Simulation summary

4H-SiC (P63mc), Cl on C's site, 4H polytype, hexagonal (h) C site, charge -1, no free-carrier scattering, averaged over directions | HSE06 (partly with r²SCAN force constants) + T-matrix and Boltzmann transport (remark: the same calculation in r2SCAN missed its lab check on dopants that give free carriers; the defect's scattering is probably a little low; from a small supercell, whose images affect the defect strongly) | phononic thermal conductivity at 300 K with 1 × 10¹⁷ defects per cubic centimeter: 470 W m-1 K-1 | phononic thermal conductivity at 300 K with 1 × 10¹⁸ defects per cubic centimeter: 459 W m-1 K-1 | phononic thermal conductivity at 300 K with 1 × 10¹⁹ defects per cubic centimetre: 386 W m-1 K-1 | κL at 300 K with 1 × 10²⁰ defects/cm³: 227 W m-1 K-1 | phonon heat conductivity for 1 × 10²¹ defects per cubic centimeter at 300 K: 107 W m-1 K-1